First-principles data

HSE06 hybrid DFT run on interstitial H in the near-interface region of the Al2O3/In-terminated InP(001) system, 6.1 Å into the InP from interface 2, the lower cation-terminated (001) face of InP against Al2O3, bonded to 1 P at charge +1, bonded to 1 In at charge -1 (remark: one site in one model; one charge is only metastable; this method missed its lab check; includes rebonding) finished: vertical trap level above EV of InP, charge state 0 → +1 = 0.74 eV, reorganisation energy released in charge state +1 after vertical charge transition from 0 = 0.78 eV, ΔQ between the relaxed geometries of charge states +1 and 0 = 7.8 amu^½ Å